First-principles data

At the HSE06 (relaxed in HSE06) level, N_O in low-density a-InGaZnO4 (5.53 g/cm³) (at an O site originally bonded to Ga at 1.90 Å, Zn at 2.02 Å, In at 2.11 Å, Zn at 2.12 Å) (remark: a learned potential made the glass; not checked against measurements, and a related check on crystals missed; one site in one model) shows an effective electron–electron correlation energy U of -0.72 eV.